HISS gives interstitial H near the interface of SiO2 on the polar faces of GaN (1.5 Å into the amorphous SiO2 from interface 1, the Ga face, (0001), of GaN against SiO2, bonded to 1 O at charge +1, bonded to 1 Ga at charge -1) (remark: one site in one model; a metastable level in HSE06; the H stays a proton, with its electrons on the stack's own atoms; the same calculation in HSE06 missed its lab check) a transition level above valence band of GaN (+1/0) of 3.45 eV and a transition level above valence band of GaN (0/-1) of 2.50 eV.
HISS gives near-interface N vacancy in Al2SiO5/GaN(0001) (4.1 Å into the GaN from interface 1, the Ga face, (0001), of GaN against Al2SiO5, at a site bonded to 4 Ga) (remark: one site in one model; a metastable level in HSE06; the same calculation in HSE06 missed its lab check) a transition level above valence band of GaN (+3/+2) of 0.85 eV and a transition level above valence band of GaN (+2/+1) of 0.80 eV.